When a neutral native K interstitial in tetragonal H1 K1 Rb2 Te1 [No. 123] (40-atom supercell, referenced to the pure elements) is calculated with TM (remark: doubtful: it includes the strain energy of another functional's geometry), the E_f is 2.3 eV.

When a neutral native Sc interstitial in tetragonal Ca1 In9 Sc2 [No. 123] (24-atom supercell, referenced to the pure elements) is calculated with PET-OMat-S (machine-learned potential), the E_f is 1.7 eV.